Computed values

When chalcopyrite AgAlS2 (space group I-42d) is calculated with r²SCAN with independent particles and HSE06's gap, where absorption reaches 1 per μm, the threshold energy hν for an absorption coefficient of 1 per micron is 3.33 eV.